compound & space group & method & result \\
\hline
Mg2Co3In & Cmmm & hybrid DFT (HSE06) & net magnetic moment μ 0.94 Bohr magnetons per atom \\
Cs$_{3}$RbPd$_{2}$H$_{8}$ & P$\bar{4}$ & DFT-PBEsol & Hill shear modulus 5.31 GPa; E$_{VRH}$ 14.03 GPa; highest Γ-point phonon frequency of the simulation cell 1868 cm^-1; mixing energy relative to Cs$_{2}$PdH$_{4}$ and Rb$_{2}$PdH$_{4}$ in the P42/mnm structure 1.947 meV per atom; polycrystalline Poisson's ratio ν (Hill average) 0.321; longitudinal acoustic velocity (polycrystalline average) 2.335 km s⁻¹ \\
SrPb3Te4 & Cmmm & DFT-PBEsol & ΔH$_{f}$ -0.70 eV/atom \\
Ti$_{6}$ZnAs$_{2}$ & P$\bar{6}$2m & DFT-PBEsol & c$_{33}$ 197.0 GPa; c$_{44}$ 92.84 GPa; polycrystalline Poisson's ratio ν (Hill average) 0.267; longitudinal acoustic velocity (polycrystalline average) 6.470 km s⁻¹; v$_{t}$ (polycrystal) 3.651 km s⁻¹; Θ$_{D}$ (elastic) 483.4 K \\